Computed values

We ran r²SCAN on Mn on the Al sublattice at the Σ5 (310)[001] symmetric tilt GB of Cu3Au-type Al3Sc (Al-site substitution, d = 0.4 Å from the GB plane, GB area per solute 1.06 nm²) (remark: not checked against measurements) and found that its segregation energy from a substitutional site in bulk Al3Sc (negative if bound) is -0.34 eV.